Calculated properties

C$_2$TaZr (R-3m, rhombohedral), Ta-site W, 12.5% W substitution by PBE -> D(E) averaged from about 0.4 eV below to about 0.4 eV above E$_F$ 0.280 states/eV per atom
CSi$_5$ (I-4m2, tetragonal) by WC -> D(E) averaged from about 0.4 eV below to about 0.4 eV above E$_F$ 0.104 states/eV per atom
TaIn3 (P4/mmm) by PBE -> D(E) averaged from about 0.4 eV below to about 0.4 eV above E$_F$ 0.499 states/eV per atom
NbTaSi2 (Pmm2), Pb substituting for Ta, 1 in 8 by RPBE -> D(E) averaged from about 0.4 eV below to about 0.4 eV above E$_F$ 0.453 states/eV per atom
ISbTe$_2$ (Pmma, orthorhombic) by r²SCAN (remark: doubtful) -> D(E) averaged from about 0.4 eV below to about 0.4 eV above E$_F$ 0.295 states/eV per atom
NbMoSe4 (P-6m2), neutral Se vacancy (next to 3 Nb), 24-atom cell by PBE+rVV10L -> D(E) averaged from about 0.4 eV below to about 0.4 eV above E$_F$ 0.280 states/eV per atom
Au3CuBi2In2Sn (P3m1) by revTPSS -> D(E) averaged from about 0.4 eV below to about 0.4 eV above E$_F$ 0.397 states/eV per atom
CoNiPt$_2$ (Cmmm, orthorhombic), Co-site Fe, 25% Fe substitution by r²SCAN -> D(E) averaged from about 0.4 eV below to about 0.4 eV above E$_F$ 0.825 states/eV per atom, spin polarization ratio near the Fermi energy -58.51 %, net magnetic moment of the simulation cell (spin only) 16.23 μ_B, largest local spin magnetic moment μ$_{spin}$ 3.377 μ_B
SiTh (P6$_3$/mmc, hexagonal) by r2SCAN+SOC -> D(E) averaged from about 0.4 eV below to about 0.4 eV above E$_F$ 0.432 states/eV per atom
NiPtSi$_2$ (P4mm, tetragonal), Pt-site Pb, 12.5% Pb substitution by r²SCAN -> D(E) averaged from about 0.4 eV below to about 0.4 eV above E$_F$ 0.374 states/eV per atom
Bi$_2$MgSn (R3m, rhombohedral), Sn-site Sb, 1 in every 7 substituted by PBE -> D(E) averaged from about 0.4 eV below to about 0.4 eV above E$_F$ 0.266 states/eV per atom
CGeSi$_6$ (P3m1, trigonal), Ge-site As, 1 in every 4 substituted by PBEsol -> D(E) averaged from about 0.4 eV below to about 0.4 eV above E$_F$ 0.139 states/eV per atom